DFT results

We ran r2SCAN on ScHfIr6 [P4/mmm] and found that its permittivity at 633 nm (ε1) is -3.0 and its permittivity at 633 nm (ε2) is 27.